Calculated properties

Compound	Space group	System	Method	Remark	Result
Ba₂ScBiO₆ (barium scandium bismuth oxide)	P4/mmm	-	PBE	-	density 6.753 g/cm³; mean distance to the nearest neighbour 2.265 Å; lattice constant a 4.254 Å; lattice constant c 8.487 Å; mean distance from the Bi site to its 6 nearest neighbours 2.114 Å
NbW2MoSe8	Pmm2	-2.4% uniaxial strain along [001]	GFN1-xTB (tight binding)	doubtful: the average over energy may be far from the value at the Fermi level itself, and can even change the other way	density of states within about 0.4 eV of the Fermi level 0.313 states/eV per atom
intermetallic RuCuAl	F4̄3m	biaxial ε∥ = +1.5%, (111) plane	PBE	-	energy relative to the unstrained cell 1.646 meV/atom; mean in-plane stress, positive in tension 1.148 GPa
LuScTa₂O₈ (lutetium scandium tantalum oxide)	Cm	-3% axial strain in the [100] direction	r2SCAN	-	energy relative to the unstrained cell 8.388 meV/atom; uniaxial stress, positive in tension -6.011 GPa
MnFe2Co	Pmmm	-2.25% uniaxial strain along [100]	MEAM (force field)	-	energy relative to the unstrained cell 1.873 meV/atom; uniaxial stress, positive in tension -2.359 GPa
intermetallic Ag₃Ni₃Sn₂	Pmm2	-	PET-OMat-S (machine-learned potential)	-	shear modulus (Hill average) 32.33 GPa; Young's modulus (Hill average) 88.34 GPa
Sn₃Si₃N₈	Pm	(010)-plane biaxial strain: +2.4%, cell clamped out of plane	HSE06@PBE	-	calculated smallest direct gap 2.442 eV
Cd₃HgSTe₃	Pmm2	-	Stillinger-Weber (force field)	-	bulk modulus 48 GPa